Computed values

crystal  case  method  remark  segregation energy from a substitutional site in bulk Cu (negative if bound) [eV]
Ta at the Σ9 (114)[1-10] symmetric tilt grain boundary in fcc Cu  substituting for Cu 3.6 Å from the boundary plane, one solute atom per 1.08 nm²  r2SCAN  this method missed its lab check  -0.19